Calculated properties

bare Mo(110) vs. a-SiO$_{2}$ (4.1 OH/nm²), initial uptake of WCl5 with no inhibitor, precursor pressure of 10 Pa; transition-state theory on r2SCAN+rVV10 (no better than guessing on published processes) (remark: this method missed its lab check on sticking probabilities; first steps on ideal surfaces, not a film's selectivity; one patch of a glass that a learned potential made; the slab has a lower form; this approach missed its lab check on selectivity; uptake on Mo(110) may be too high); base-10 logarithm of the uptake rate on Mo(110) relative to SiO$_{2}$ at 250 °C: 0.1; base-10 logarithm of the uptake rate on Mo(110) relative to SiO$_{2}$ at 400 °C: 0.7; base-10 logarithm of the uptake rate on Mo(110) relative to SiO$_{2}$ at 550 °C: 1.2